DFT results

Task: estimate the HSE06 on r2SCAN+rVV10 geometries result for Ga,P co-doped antipolar orthorhombic Pbca Hf0.5Zr0.5O2 with 6.25% Ga and 6.25% P on the cation sites (stress-free, one quasi-random Hf14Zr14Ga2P2O64 cell) (remark: not checked against measurements).
Answer: theoretical VBM–CBM gap (counting any defect levels) 5.1 eV

Task: estimate the optB86b-vdW result for a bilayer of MoSiGeN4 (N-Ge-N-Mo-N-Si-N from the bottom) on MoSi2N4 in AbBcBbA CbBaBbC stacking (sites lettered from the bottom, anions in capitals, strained to a common lattice) (remark: not checked against measurements).
Answer: theoretical VBM–CBM gap 1.0 eV

Q: What does HSE06 on r2SCAN+rVV10 geometries give for Hf0.5Zr0.5O2 with the monoclinic P21/c structure and dual cation substitution by La (6.25%) and Ta (6.25%) (clamped to the polar phase's (001) plane at +2% biaxial strain, in its own lowest orientation, one quasi-random Hf14Zr14La2Ta2O64 cell) (remark: not checked against measurements)?
A: The theoretical VBM–CBM gap (counting any defect levels) is 5.2 eV.

Q: What does rev-vdW-DF2 with spin-orbit coupling give for a parallel bilayer of H-WTe2 on PtS2 in AbC AbA stacking (sites lettered from the bottom, anions in capitals, strained to a common lattice) (remark: not checked against measurements)?
A: The theoretical VBM–CBM gap is 0.3 eV.

Q: What does HSE06 give for wurtzite ZnO doped with Al (4.17% of cation sites), charge-compensated by cation vacancies (2.08% of cation sites) (stress-free, one quasi-random Zn45Al2O48 cell) (remark: this method missed its lab check)?
A: The theoretical VBM–CBM gap (counting any defect levels) is 2.2 eV.

Task: estimate the HSE06 on r2SCAN+rVV10 geometries result for a bilayer of GaSe-type Ga2SSe (S-Ga-Ga-Se from the bottom) on ZrS2 in AbC AbbA stacking (sites lettered from the bottom, anions in capitals, strained to a common lattice) (remark: not checked against measurements).
Answer: theoretical VBM–CBM gap 1.4 eV

Q: What does DD-PBE0 on r2SCAN+rVV10 geometries give for a periodic (110) heterostructure of alternating B1-phase MgO and ZnO layers (2 and 2 cation planes in turn, stress-free, space group Pmmn) (remark: not checked against measurements)?
A: The theoretical VBM–CBM gap is 5.1 eV.

Task: estimate the HSE06 on r2SCAN+rVV10 geometries result for polar orthorhombic (Pca21) HfO2 with In on 6.25% of the cation sites and compensating vacancies on 1.56% of the O sites ((001) film at 0% biaxial strain, one quasi-random Hf30In2O63 cell, lowest unconstrained path found for polarization reversal in 32 formula units).
Answer: theoretical VBM–CBM gap (at the transition state) 5.3 eV

Task: estimate the PBEsol result for vacancy-compensated Gd-doped Hf0.25Zr0.75O2 in the antipolar Pbca structure, 12.5% Gd on cation sites, 3.12% V_O on O sites (stress-free, one quasi-random Zr21Hf7Gd4O62 cell) (remark: not checked against measurements; 4f levels left out).
Answer: theoretical VBM–CBM gap (counting any defect levels) 3.7 eV

Task: estimate the HSE06 on r2SCAN+rVV10 geometries result for rock salt Al0.67Sc0.33N with As on 4.17% of the anion sites (stress-free, one quasi-random Al32Sc16N46As2 cell) (remark: this method missed its lab check).
Answer: theoretical VBM–CBM gap (counting any defect levels) 1.5 eV

Q: What does HSE06 on r2SCAN+rVV10 geometries give for t-phase HfO2 (P42/nmc) doped with 6.25% La (cation-site basis) and 3.12% H (anion-site basis) (stress-free, one quasi-random Hf30La2O62H2 cell) (remark: not checked against measurements; the tetragonal cell is distorted, and is tetragonal only on average)?
A: The theoretical VBM–CBM gap (counting any defect levels) is 5.6 eV.

Task: estimate the HSE06 on r2SCAN+rVV10 geometries result for rock salt GaN with Mg on 16.7% of the cation sites and Ta on 8.33% of the cation sites (stress-free, one quasi-random Ga36Mg8Ta4N48 cell) (remark: this method missed its lab check).
Answer: theoretical VBM–CBM gap (counting any defect levels) 2.9 eV

Q: What does HSE06 on r2SCAN+rVV10 geometries give for Y,W co-doped antipolar orthorhombic Pbca HfO2 with 6.25% Y and 3.12% W on the cation sites (stress-free, one quasi-random Hf29Y2WO64 cell) (remark: not checked against measurements)?
A: The theoretical VBM–CBM gap (counting any defect levels) is 4.0 eV.

Task: estimate the PBEsol result for Pbca Hf0.5Zr0.5O2 with 6.25% La cation-site substitution, 1.56% compensating O-site vacancies and 3.12% uncompensated O-site vacancies (stress-free, one quasi-random Hf15Zr15La2O61 cell) (remark: not checked against measurements).
Answer: theoretical VBM–CBM gap (counting any defect levels) 0.5 eV

Task: estimate the LDA result for an antiparallel bilayer of H-WTe2 on HfS2 in AbC BaB stacking (sites lettered from the bottom, anions in capitals, strained to a common lattice) (remark: not checked against measurements; rough, as the gap is nearly or fully closed; a negative gap means that bands overlap).
Answer: theoretical VBM–CBM gap -0.1 eV

Task: estimate the HSE06 on r2SCAN+rVV10 geometries result for monolayer ZrS2 on a polar monolayer of α-In2Se3-type In2Te3 (2×2 on √3×√3 cells, rotated by 30°, the polar layer strained to fit, the polar layer's dipole away from ZrS2, which lies on its sixfold side) (remark: not checked against measurements).
Answer: theoretical VBM–CBM gap 0.8 eV